gas-phase dissociative ionization e⁻ + Ti(vinyl)(OMe)3 → Ti(OMe)3 + C2H3⁺ + 2 e⁻ | r2SCAN-D4//ωB97X-D3(BJ) (remark: not checked against measurements) | thermochemical threshold energy at 0 K: 11.53 eV
gas-phase reaction TiF2Cl2 → TiF2Cl + Cl | PBE0-D3(BJ) | bond dissociation enthalpy at 298 K: 380.9 kJ/mol | reaction entropy at 298 K and 1 bar: 142 J/(mol K)
monoclinic HfO2 in P21/c, P dopant on a Hf site, charge +1, C1 symmetry, local vibrational mode: the highest of 4 | PBEsol at r2SCAN's lattice (remark: its lab check passed, but had no case like this) | harmonic wavenumber: 997 cm-1
interstitial H in a non-crystalline In-Ga-Zn mixed oxide (In:Ga:Zn = 5:1:6 by moles of metal), mean over 3 sites with 2 In around the site | HSE06 (remark: a learned potential made the glass; probably too shallow; leaves out levels buried in the valence band) | filled Kohn-Sham level of H relative to the conduction band minimum (charge -1): -1.70 eV
fcc Au Σ11[1-10](113) STGB | r2SCAN | shortest Au-Au distance: 2.74 Å
freestanding ZrO2 membrane with (001) faces and 7 cation layers, derived from the monoclinic P21/c polymorph, bare | HSE06 on r2SCAN+rVV10 geometries (remark: not checked against measurements) | surface energy (mean of both faces): 1.48 J/m2 | energy relative to the bulk monoclinic (P21/c) phase: 354.2 meV per cation | magnitude of the difference between its faces' vacuum levels: 0.01 eV
amorphous In-Ga-Zn-O (In:Ga:Zn = 3:1:2), In atom (bonded to 5 O; 2.17 Å from the defect) at an O vacancy (charge +2; the missing O was bonded to 2 In and 1 Ga; nearest metals In at 2.2 Å, In at 2.5 Å, Ga at 3.0 Å, Ga at 3.1 Å and In at 3.3 Å) | r2SCAN (remark: such values missed their lab check, which had only other elements; a learned potential made the glass; includes a lasting rearrangement of the glass) | quadrupole coupling C_Q of ¹¹⁵In: -339 MHz | field-gradient asymmetry η: 0.43
oxygen vacancy in amorphous In–Ga–Zn–O (In:Ga:Zn = 3:2:1), mean over 3 sites with 3 In + 1 Ga around the O site, Fermi level at the conduction band minimum, against ½O2 | HSE06 (remark: a learned potential made the glass; not checked against measurements; some of its traps are shallow in r2SCAN, and may ionise in a larger cell) | formation energy (charge 0): 3.68 eV
gaseous RuS2, name: ruthenium disulfide | ωB97X-D3(BJ) (remark: a ground state's spin is unsure) | Hirshfeld charge on the Ru atom: 0.33 e | Hirshfeld charge on each S atom: -0.17 e | Hirshfeld spin population on the Ru atom: 1.47 | Hirshfeld spin population on each S atom: 0.27
gas-phase electron-impact dissociative ionization HfF(OH)3 + e⁻ → F⁺ + Hf(OH)3 + 2e⁻ | r2SCAN-D4//ωB97X-D3(BJ) (remark: not checked against measurements) | thermochemical threshold energy at 0 K: 24.41 eV
cubic Ir in Fm-3m, free-standing (100) nanofilm (thickness 0.39 nm), 2 atomic layers, 300 K, current along [001] | PBEsol on rescaled r2SCAN geometries (remark: not checked against measurements; the relaxation wasn't fully converged; functionals differ widely on its moments) | ballistic conductance per width (Fermi level shifted by -0.2 eV): 12.6 G₀/nm | ballistic conductance per width (Fermi level shifted by -0.1 eV): 12.4 G₀/nm | ballistic conductance per width (Fermi level shifted by +0.1 eV): 11.9 G₀/nm | ballistic conductance per width (Fermi level shifted by +0.2 eV): 10.0 G₀/nm
the second transition state in the aqueous cleavage of the Si-O bond of Si(OH)3-OSi(OH)3 (a cluster model of SiO2) by H2PO4⁻, 3 further explicit waters, etchant at 1 mol/L, associative path; at this point: Si-O breaks and H transfer | B3LYP-D4/C-PCM | Si-O distance (bond to the leaving group): 1.913 Å | magnitude of the imaginary frequency: 608 cm-1
low-density amorphous InGaZnO4 (4.75 g/cm³), O atom (bonded to 3 In and 1 Zn at 1.94 to 2.28 Å), defect-free, quenched sample 1 | r2SCAN with semicore states (remark: such values missed their lab check; a learned potential made the glass) | quadrupole coupling C_Q of ¹⁷O: 3.27 MHz
AlN(10-10) (clean surface), W atom (bonded to 6 F, and to N of the surface) of intact adsorbed WF6, coverage 1.08 per nm² | r2SCAN+rVV10 (remark: partly dissociated, with a bond stretched by over 18%; at best metastable, as a reacted form is lower) | shortest bond length W-F: 1.82 Å | longest bond length W-F: 2.20 Å | bond length W-N (to the surface): 1.86 Å | height above the adsorbate-free surface's top heavy atom: 2.0 Å
cubic PtAl in P213, free-standing (100) nanofilm (thickness 0.98 nm), 8 atomic layers, both faces Al/Pt-terminated and cut 0.92 Å above the next Al/Pt layer | r2SCAN (remark: not checked against measurements) | excess energy over the bulk crystal (0 K): 0.288 eV/atom | excess energy per nominal surface area (0 K): 1.55 J/m²
amorphous Al2O3 surface with an OH density of 7.2 nm⁻², reaction triazole* → triazole at a full inhibitor layer of 1,2,4-triazole (bound by triazole + OH* → C2H2N3* + H2O; 2.7 per nm²), 1.11 nm² cell | HSE06-D3(BJ)//r2SCAN+rVV10 (remark: r2SCAN+rVV10 missed its lab check on layers' densities and losses; one patch of a glass that a learned potential made; the saddle may be that of another motion; the slab has a lower form) | activation barrier: 0.73 eV